First-principles data

PBEsol run on orthorhombic Zn2AgF5 (No. 63) (remark: doubtful) finished: harmonic mean of the directional hole effective masses = 4.217 mₑ
optB88-vdW run on trigonal Hf4SSe6Te (No. 156), neutral Hf vacancy (site 2 of 4), pure-element reservoirs, 36-atom supercell (remark: doubtful: it includes the strain energy of another functional's geometry) finished: ΔE_f = 7.41 eV
r2SCAN+rVV10 run on rhombohedral GaAl6As7 (No. 146), neutral Al vacancy (site 2 of 2), 56-atom host supercell finished: total spin moment per cell = 3 μ_B, largest single-site spin moment (m_max) = 0.335 μ_B
r2SCAN+D3(BJ) run on monoclinic SnIr2O6 (No. 12) finished: cell volume per atom = 12.2 A^3/atom
r²SCAN run on FeRhAl2 (P4/mmm), (110) surface, 8.2 Å film finished: mean NN distance = 2.475 Å, geometric slab thickness excluding atomic radii = 6.843 Å, minimum distance between any two atoms = 2.445 Å
r2SCAN+D3(BJ) run on orthorhombic CuGeO3, P-for-O substitution (3-fold site), 1 of 24 replaced (remark: not the ground state) finished: lattice parameter a = 8.564 Å, unit cell dimension b = 2.951 Å, c = 4.858 Å, mean dopant–neighbour distance over the 3 closest atoms = 2.199 Å, volume change per atom = 4.533 %
HSE06 run on monoclinic Hg2Zn5Te7 (No. 8) finished: formation energy from the elements = -0.51 eV atom⁻¹
vdW-DF2 run on orthorhombic Hf3Co3Ga (No. 63), neutral Hf vacancy (6-fold site), pure-element reservoirs, 42-atom supercell (remark: doubtful: it includes the strain energy of another functional's geometry) finished: ΔE_f = 2.00 eV
r²SCAN run on cubic Hf4BC3 (No. 221), N-for-B substitution, 1 of 4 replaced finished: substitutional energy = -3.97 eV
HSE06 run on tetragonal Pt2Ni3(101) slab (No. 139), thickness t = 7.9 Å finished: work function φ = 4.57 eV
r2SCAN+rVV10 run on orthorhombic In5Ga3P3As5 (No. 25), neutral As vacancy (site 4 of 4), 32-atom host supercell (remark: doubtful: the moment doesn't fit the electron count, so bands are partly filled on this k-mesh) finished: total spin moment per cell = 0.852 μ_B, largest single-site spin moment (m_max) = 0.091 μ_B
HSE06 run on RbLi2YCl6 (R-3) finished: calculated widest band gap in the vicinity of the Fermi level = 6.741 eV, calculated electronic gap between occupied and empty levels = 6.741 eV